Simulation summary

PdPt3Ge2 (space group Pmc21) / HSE06 / average DOS within approximately ±0.4 eV of the Fermi level: 0.142 states/eV per atom